According to r²SCAN+U+rVV10, the (10-17) face of molysite (FeCl3) [R-3] (Cl termination above Fe) has an out-of-plane displacement of outer chlorine atoms (positive away from the slab centre) of 0.04 Å.
At the r2SCAN meta-GGA level, the (102) Cu3TmBa2O6 surface [P4/mmm] (half a plane of Tm termination above O) shows an out-of-plane displacement of outer thulium atoms (positive away from the slab centre) of -0.28 Å.
At the r2SCAN meta-GGA level, the (110) Co4Si surface [I4/m] (half a plane of Si termination above Co) shows an out-of-plane displacement of outer silicon atoms (positive away from the slab centre) of -0.24 Å.
At the r2SCAN meta-GGA level, the (001) IrLaSiN surface [P4/nmm] (N termination above La) shows an out-of-plane displacement of outer nitrogen atoms (positive away from the slab centre) of -0.02 Å.